α-cristobalite SiO2(101) with 4.9 single silanols per nm², reaction O-AlEt2* + N2H4 → O-AlEt(NHNH2)* + C2H6 (co-reactant's ligand exchange; following O-H* + AlEt3 → O-AlEt2* + C2H6; the grafted Al is bonded to one O and one OH of the surface), 1.63 nm² cell by transition-state theory on RPBE//r2SCAN+rVV10 (remark: r2SCAN+rVV10 missed its lab check on barriers) => log10(k/s⁻¹) from the adsorbed state at 100 °C 1.2, log10(k/s⁻¹) from the adsorbed state at 200 °C 3.6, log10(k/s⁻¹) from the adsorbed state at 300 °C 5.1, log10(k/s⁻¹) from the adsorbed state at 400 °C 6.2
monoclinic HfO<sub>2</sub>(-111) with hydroxyl coverages of 2.3 OH/nm² (terminal) and 2.3 OH/nm² (bridging), reaction O-H* + ZrCl4 → O-ZrCl3* + HCl (first ligand exchange), 1.31 nm² cell by transition-state theory on ωB97M-V//r2SCAN+rVV10 (remark: r2SCAN+rVV10 missed its lab check on barriers; a lower path may exist; other bonds change too) => log10(k/s⁻¹) from the adsorbed state at 100 °C -3.0, log10(k/s⁻¹) from the adsorbed state at 200 °C 0.4, log10(k/s⁻¹) from the adsorbed state at 300 °C 2.6, log10(k/s⁻¹) from the adsorbed state at 400 °C 4.1
otherwise clean InP(110) surface, reaction CH3* + H* → CH4(g) (recombinative desorption) at two top atoms that face each other across a trough (In-CH3 and P-H), 1.47 nm² cell by transition-state theory on ωB97M-V//r2SCAN+rVV10 (remark: r2SCAN+rVV10 missed its lab check on barriers) => lg(k/s⁻¹) at 400 °C 2.1, lg(k/s⁻¹) at 550 °C 3.9, lg(k/s⁻¹) at 700 °C 5.2
otherwise clean silicon (001)-(2×1) surface, reaction Ga(CH3)2* → GaCH3* + CH3* (decomposition of an adsorbed fragment; the group's CH3 moves to a surface Si atom that is three or more bonds from its site, and its Ga atom bonds to a surface Si atom that is two bonds from its site) at the two atoms of one dimer (Si-Ga(CH3)2 and Si-CH3), 2.36 nm² cell by transition-state theory on RPBE//r2SCAN+rVV10 (remark: r2SCAN+rVV10 missed its lab check on barriers; a state with two lone dangling bonds may have a lower, spin-polarized form; the reference surface relaxed to a lower form) => lg(k/s⁻¹) at 400 °C 9.9, lg(k/s⁻¹) at 600 °C 10.4, lg(k/s⁻¹) at 800 °C 10.7, lg(k/s⁻¹) at 1000 °C 11.0
NH<sub>2</sub>/NH-terminated β-Si<sub>3</sub>N<sub>4</sub>(0001) (6.0 NH<sub>2</sub>/nm², 6.0 NH/nm²), etch step (*N)2(*NH)SiCl + HF(g) + H2O(g) → (*N)2(*NH)SiF + HCl(g) + H2O(g) (HF replacing Cl, with H2O as the proton's relay), 1.50 nm² cell by transition-state theory on r2SCAN+rVV10 (remark: this method missed its lab check on barriers; a higher saddle may lie on the way) => log10(k/s⁻¹) for barrier crossing from the adsorbed state at 25 °C -18.7, log10(k/s⁻¹) for barrier crossing from the adsorbed state at 250 °C -4.7, log10(k/s⁻¹) for barrier crossing from the adsorbed state at 600 °C 2.8
Si0.5Ge0.5(100)-(2×1), with one H on each dimer atom, etch step (*Ge)(*GeH)(*Si)Si(OH) + H2O(g) + H2O(g) → (*Ge)(*Si)Si(OH)2 + *GeH2 + H2O(g) (H2O breaking the Si-Ge dimer bond, with a second H2O as the proton's relay), at the Si that starts bonded to O at 1.66, Si at 2.36, Ge at 2.40 and Ge at 2.46 Å, whose 2.46 Å bond breaks, 1.22 nm² cell by transition-state theory on r2SCAN+rVV10 (remark: this method missed its lab check on barriers; one random arrangement of the alloy; the saddle may be that of another motion) => log10(k/s⁻¹) for barrier crossing from the adsorbed state at 25 °C -3.6, log10(k/s⁻¹) for barrier crossing from the adsorbed state at 250 °C 2.7, log10(k/s⁻¹) for barrier crossing from the adsorbed state at 600 °C 6.1
InN(0001) surface with spectator H adatoms away from the reaction site, reaction OH* + H* → O* + H2(g) (elimination from an adsorbed fragment; the group's H leaves with the other site's H) at two neighbouring top atoms (In-OH and In-H), H on three top atoms in four, 1.30 nm² cell by transition-state theory on rev-vdW-DF2//r2SCAN+rVV10 (remark: not checked against measurements; the surface rearranged as it relaxed) => lg(k/s⁻¹) at 400 °C 3.9, lg(k/s⁻¹) at 550 °C 5.5, lg(k/s⁻¹) at 700 °C 6.6
otherwise chlorine-covered germanium (001)-(2×1) surface, reaction SnH4(g) → SnH3* + H* (dissociative adsorption) at the two atoms of one dimer (bare Ge and bare Ge), 2.56 nm² cell by transition-state theory on HSE06-D3(BJ)//r2SCAN+rVV10 with a ωB97M-V cluster correction (remark: r2SCAN+rVV10 missed its lab check on barriers) => log10(k/s⁻¹) from the adsorbed state at 300 °C 9.4, log10(k/s⁻¹) from the adsorbed state at 400 °C 9.8, log10(k/s⁻¹) from the adsorbed state at 500 °C 10.2